First-principles data

Calculations on an In atom (bonded to 5 O at 2.05 to 2.18 Å; 2.5 Å from the defect's centre; 5.0 Å into the amorphous In3GaZn2O8 from the interface) at an O vacancy with added F (charge +1; 2.6 Å into the amorphous In3GaZn2O8 from the interface) in a stack of amorphous Al2O3 film on amorphous In3GaZn2O8 with HSE06 (remark: one small model of the interface) yield an IAO atomic charge of indium in the electronic ground state of 1.12 e.